DFT results

formula  space group  case  method  result
Mn4RuZr5  P4/mmm  in the Nb5Mn4Ru lattice  PBEsol+DMFT  largest lasting moment of a d shell in the paramagnet 0.469 μB; largest instantaneous moment of a d shell 1.905 μB; mass enhancement of the quasiparticles 1.372
Al2Co2IrRhTi2  P-4m2  -  PBEsol+DMFT  largest lasting moment of a d shell in the paramagnet 0.671 μB; largest instantaneous moment of a d shell 1.551 μB; mass enhancement of the quasiparticles 1.970
LaNiO3  R-3c  +3% biaxial strain in the (0001) plane, other dimensions held  PBEsol+DMFT  largest lasting moment of a d shell in the paramagnet 0.621 μB; largest instantaneous moment of a d shell 1.379 μB; mass enhancement of the quasiparticles 2.884
Co5Ti  Cm  biaxially strained by -0.75% in the (010) plane  PBEsol+DMFT  largest lasting moment of a d shell in the paramagnet 0.489 μB; largest instantaneous moment of a d shell 1.625 μB; mass enhancement of the quasiparticles 1.749
B3Co2  P6_3/mmc  in the Ru2B3 lattice  PBEsol+DMFT  largest lasting moment of a d shell in the paramagnet 0.247 μB; largest instantaneous moment of a d shell 1.491 μB; mass enhancement of the quasiparticles 1.407
CoTa2  I4/mcm  -  PBEsol+DMFT  largest lasting moment of a d shell in the paramagnet 0.089 μB; largest instantaneous moment of a d shell 1.435 μB; mass enhancement of the quasiparticles 1.077
As2Se2TiZr  C2/m  -  PBEsol+DMFT  largest lasting moment of a d shell in the paramagnet 0.073 μB; largest instantaneous moment of a d shell 1.563 μB; mass enhancement of the quasiparticles 1.050
HfGa2-type Al2Ti  -  biaxially strained by +1.5% in the (001) plane  PBEsol+DMFT  largest lasting moment of a d shell in the paramagnet 0.109 μB; largest instantaneous moment of a d shell 1.650 μB; mass enhancement of the quasiparticles 1.152
Co2Fe8PdPt  C2/m  -  PBEsol+DMFT  largest lasting moment of a d shell in the paramagnet 2.153 μB; largest instantaneous moment of a d shell 2.549 μB
ScTi2Fe3  P4/mmm  -  PBEsol+DMFT  largest lasting moment of a d shell in the paramagnet 0.163 μB; largest instantaneous moment of a d shell 1.659 μB; mass enhancement of the quasiparticles 1.315
A15 AuV3  -  -  PBEsol+DMFT  largest lasting moment of a d shell in the paramagnet 0.539 μB; largest instantaneous moment of a d shell 1.996 μB; mass enhancement of the quasiparticles 1.524
Be4FeSi  F-43m  -  PBEsol+DMFT  largest lasting moment of a d shell in the paramagnet 0.000 μB; largest instantaneous moment of a d shell 1.560 μB
Co2Ni  C2/m  -  PBEsol+DMFT  largest lasting moment of a d shell in the paramagnet 1.032 μB; largest instantaneous moment of a d shell 1.679 μB; mass enhancement of the quasiparticles 2.553
Co8Fe4Si3Sn  Pm-3m  -  PBEsol+DMFT  largest lasting moment of a d shell in the paramagnet 2.545 μB; largest instantaneous moment of a d shell 2.738 μB
Fe3Nb  Pm-3m  in the VFe3 lattice  PBEsol+DMFT  largest lasting moment of a d shell in the paramagnet 0.533 μB; largest instantaneous moment of a d shell 1.800 μB; mass enhancement of the quasiparticles 1.770
full-Heusler ZrCo2Ga  Fm-3m  -2% biaxial strain in the (001) plane  PBEsol+DMFT  largest lasting moment of a d shell in the paramagnet 0.361 μB; largest instantaneous moment of a d shell 1.432 μB; mass enhancement of the quasiparticles 1.663
Mo3Ti  Fm-3m  external pressure of 5 GPa  PBEsol+DMFT  largest lasting moment of a d shell in the paramagnet 0.062 μB; largest instantaneous moment of a d shell 1.761 μB; mass enhancement of the quasiparticles 1.111
Pt4Si4TiZr2  Immm  -1.2% strain applied along the [010] axis  PBEsol+DMFT  largest lasting moment of a d shell in the paramagnet 0.218 μB; largest instantaneous moment of a d shell 1.626 μB; mass enhancement of the quasiparticles 1.099
Mn2Co3Zn  P-3m1  -  PBEsol+DMFT  largest lasting moment of a d shell in the paramagnet 3.353 μB; largest instantaneous moment of a d shell 3.555 μB
AlCoSe3  Cmc21  -  PBEsol+DMFT  largest lasting moment of a d shell in the paramagnet 0.170 μB; largest instantaneous moment of a d shell 1.397 μB; mass enhancement of the quasiparticles 1.291
Mo3Zn  Pm-3n  -  PBEsol+DMFT  largest lasting moment of a d shell in the paramagnet 0.070 μB; largest instantaneous moment of a d shell 1.765 μB; mass enhancement of the quasiparticles 1.112
L12 Co3Ta  -  -1.5% strain applied along the [111] axis  PBEsol+DMFT  largest lasting moment of a d shell in the paramagnet 0.206 μB; largest instantaneous moment of a d shell 1.437 μB; mass enhancement of the quasiparticles 1.478
Al3Cu2HfNiSc2  Amm2  biaxially strained by +1.2% in the (001) plane  PBEsol+DMFT  largest lasting moment of a d shell in the paramagnet 0.017 μB; largest instantaneous moment of a d shell 0.970 μB; mass enhancement of the quasiparticles 1.018
CoRuSc4  P4/mmm  biaxially strained by +0.5% in the (001) plane  PBEsol+DMFT  largest lasting moment of a d shell in the paramagnet 0.450 μB; largest instantaneous moment of a d shell 1.454 μB; mass enhancement of the quasiparticles 1.352